Computed values

fluorinated m-HfO2(001) with 7.6 bridging F/nm², surface Hf atom (bonded to 4 O and 2 F, and to F of the adsorbate; 1.1 Å below the adsorbate-free surface's top heavy atom; one of 2 alike) beside reacted SiF4 (split into F3Si (on Hf and O) and F (on Hf)), adsorption density 0.95 nm⁻²
functional: r²SCAN on r²SCAN+rVV10 geometries
remark: one of several forms of this termination; the surface is metastable, as it has a lower form; other products may be lower
Bader charge of Hf (ground state): 2.67 e
Bader charge of Hf (with the core hole, counting its charge): 2.85 e
range of the initial-state Hf 4f7/2 shifts over the like atoms (highest less lowest): 0.32 eV